First-principles data

orthorhombic Mg2CdS3 [Cmc21] | PBEsol | atomic volume 23.2 A^3/atom
Ti, (10-10) film, about 14 Å thick, with Ta for the outermost Ti | LDA | N(E) within ~0.2 eV of EF 1.244 states/eV per atom | largest local spin magnetic moment μ_spin 0.000 μ_B